crystal; case; theory; remark; isotropic Hf-177 hyperfine coupling constant of the atom with the largest spin density, charge state 0 [MHz]
oxygen vacancy with an added hydrogen atom near the interface of HfO₂ deposited on GaN(0001); 0.8 Å into amorphous HfO₂ from interface 1 (Ga face, (0001), of GaN); HSE06 hybrid DFT; "one site in one model; this method missed its lab check"; 38.7